formula  symmetry  theory  formation energy [eV atom⁻¹]
monoclinic CNbTa3  C2/m  r²SCAN  -0.33
Sr2PtGa  R3m  r²SCAN  -0.74